Calculations on SrMg5P4 in P-3m1 (under +1.5% shear between [11-20] and [0001]) with r²SCAN yield an energy relative to the unstrained structure of 0.561 meV per atom and a shear component of the stress tensor of 0.565 GPa. Calculations on AgGaP2Se6 in P-31c (+0.5% (0001) biaxial strain) with CHGNet 0.3.0+D3(BJ) (machine-learned potential) yield an energy relative to the unstrained structure of 0.223 meV per atom and an average in-plane stress (σxx + σyy)/2 (tensile > 0) of 0.265 GPa.